According to DFT (r2SCAN), an O atom (bonded to 1 In and 1 Ga at 1.80 to 2.01 Å) in a-InGaZnO4 at a low density of 5.53 g/cm³ (melt-quench model no. 4, without defects) (remark: such values missed their lab check; a learned potential made the glass) has a quadrupole coupling C_Q of ¹⁷O of 5.58 MHz and a field-gradient asymmetry η of 0.36.